Calculated properties

Mg2VI6 (P-1), S substituting for I (next to 3 Mg), 1 in 24 by r2SCAN+D3(BJ) => M_tot per cell 11 μ_B, highest spin moment of any atom 2.676 μ_B
gallium(I) tetrachloroaluminate (P2₁/c), O_Cl (site 2 of 4), 1 out of 16 by SCAN+rVV10 => M_tot per cell 1 μ_B, highest spin moment of any atom 0.438 μ_B
magnesium scandium aluminum oxide MgScAlO₄ (Imma), neutral V_Sc, 28-atom supercell by r2SCAN => M_tot per cell 2.999 μ_B, highest spin moment of any atom 0.614 μ_B
zinc oxide (P3m1), Ag_Zn (site 6 of 6), Ag doping level: 16.7% by r2SCAN => M_tot per cell 1 μ_B, highest spin moment of any atom 0.562 μ_B
zinc indium fluoride ZnInF₅ (C2/c), Se_F (site 1 of 3), 1 out of 20 by PBEsol => M_tot per cell 1 μ_B, highest spin moment of any atom 0.571 μ_B
tetragonal SrHfO3 (I4/mcm), Ta substituting for Hf, 25% Ta by r2SCAN+rVV10 (remark: doubtful: the moment doesn't fit the electron count, so bands are partly filled on this k-mesh) => M_tot per cell 0.624 μ_B, highest spin moment of any atom 0.319 μ_B
Co5Pd3 (I4/mmm), Ni substituting for Co (next to 8 Co and 4 Pd), 5% Ni by rev-vdW-DF2 (remark: doubtful: differences from other cells or methods may come from unequal k-meshes, smearings or other settings) => M_tot per cell 37.84 μ_B
lutetium aluminum niobium oxide Lu₂AlNbO₇ (Cm), neutral Nbᵢ, 33-atom supercell by r2SCAN => M_tot per cell 1 μ_B, highest spin moment of any atom 0.272 μ_B